With r2SCAN, we obtain for Ba$_2$Au$_3$InAl$_4$ (No. 115) a bare Drude plasma energy of 4.26 eV, a minimum unscreened plasma energy over polarizations of 2.71 eV, a ħω of the lowest plasmon of 11.35 eV, a plasmonic quality factor −ε$_1$/ε$_2$ at 633 nm of 0.43, a solar absorptance at zero transmittance of 38 % and a fraction of daylight transmitted by a 10-nm-thick film of 30 %.
With r2SCAN, we obtain for Pu$_2$ClF$_6$ (No. 71) a magnitude of the Pu spin magnetic moment with spin-orbit coupling of 3.86 Bohr magnetons and a net μ$_{spin}$ (SOC) of 8.67 μB per formula unit.
Calculations on ordered AgIn$_{0.5}$Al$_{0.5}$ (No. 25) with r2SCAN yield a σ$_{abs}$/V for a small spherical nanoparticle in water at λ = 400–700 nm of 10 μm²/μm³ and a σ$_{abs}$/V for a small spherical nanoparticle in water at λ = 700–1350 nm of 2.5 μm²/μm³.
Calculations on BaLaMgRuO$_6$ (No. 82) with r2SCAN yield a shortest Ru–O bond length of 1.96 Å, a shortest Mg–O bond length of 2.07 Å, a shortest La–O bond length of 2.51 Å and a shortest Ba–O bond length of 2.70 Å.
With r2SCAN, we obtain for HfNiZn$_{11}$ (No. 12) an average interband ε₂ between 800 and 2500 nm of 46.
With r2SCAN, we obtain for V5WRu6 (P2/m) a vanadium 3d density of states at the Fermi energy per eV per vanadium atom of 0.90, a tungsten 5d density of states at the Fermi energy per eV per tungsten atom of 0.67 and a ruthenium 4d density of states at the Fermi energy per eV per ruthenium atom of 0.42.
With r2SCAN, we obtain for Pd13Si2 (P-1) a bulk modulus K of 162 GPa.
Calculations on NaLiAlF$_5$ (No. 15) with HSE06 yield a calculated minimum direct band gap of 9.43 eV and a calculated electronic band gap E$_g$ with SOC included of 9.43 eV.
With r2SCAN, we obtain for BaSrCa$_2$Au$_4$ (No. 166) a free-carrier plasma frequency of 3.70 eV, a v$_F$,rms of 5.15 ×10⁵ m/s, a product of electrical resistivity ρ and carrier mean free path λ of 19.9 ×10⁻¹⁶ Ω m², a plasma frequency along the direction where it is lowest of 3.11 eV, a largest principal value of ω$_p$ of 3.97 eV and a best-axis ρλ of 17.2 ×10⁻¹⁶ Ω m².
Calculations on Sr$_2$Pd$_6$GaAs (No. 166) with r2SCAN yield an electric field gradient (EFG) V$_{zz}$ at strontium nuclei of -2.59 ×10²¹ V/m², an EFG asymmetry parameter η at the Sr site of 0.00, a magnitude of e²qQ/h at the Sr site of 19.1 MHz, a highest Sr NQR frequency of 3.19 MHz, an electric field gradient (EFG) V$_{zz}$ at gallium nuclei of -16.3 ×10²¹ V/m² and an EFG asymmetry parameter η at the Ga site of 0.00.
With r2SCAN+rVV10, we obtain for NaHgNpCl$_6$ (No. 149) a volume magnetization μ$_{0M}$ of 0.19 T.
Calculations on Y$_3$CrO$_6$ (No. 148) with r2SCAN+U yield a ratio of bulk to shear moduli (K/G) of 2.40, a longitudinal wave speed c$_L$ of 6.98 km/s, a transverse elastic wave velocity v$_t$ of 3.62 km/s, an average acoustic velocity of 4.05 km/s, a Debye temperature of 507 K and a minimum lattice thermal conductivity of 1.4 W/(m K).
Calculations on TlCu$_2$SnCl$_8$ (No. 2) with r2SCAN+U+rVV10 yield an average volume of thallium atoms by Bader partitioning of 32.1 Å^3, an average volume of copper atoms by Bader partitioning of 13.5 Å^3, an average volume of tin atoms by Bader partitioning of 12.5 Å^3 and an average volume of chlorine atoms by Bader partitioning of 28.6 Å^3.
Calculations on Li$_2$CdNiF$_6$ (No. 146) with r2SCAN+U yield an electron DOS effective mass of 0.38 m0, a 300 K effective density of conduction-band states N$_C$ of 5.9e+18 cm⁻³, an E(next same-spin CB) − E(lowest CB) of 0.90 eV, an E$_{CBM}$(opposite spin) − E$_{CBM}$ of 0.07 eV, a m$_h$ of 20 m0 and a hole density-of-states effective mass of 21 m0.
Calculations on post-perovskite CaRuO$_3$ with r2SCAN yield an electron DOS effective mass of 2.9 m0, a 300 K effective density of conduction-band states N$_C$ of 1.3e+20 cm⁻³, an E(next same-spin CB) − E(lowest CB) of 0.02 eV, a m$_h$ of 2.4 m0, a hole density-of-states effective mass of 14 m0 and a valence band effective density of states N$_v$ at 300 K of 1.4e+21 cm⁻³.
Calculations on VAu$_2$ (No. 71) with r2SCAN yield a largest sphere-integrated spin magnetisation of 2.21 Bohr magnetons.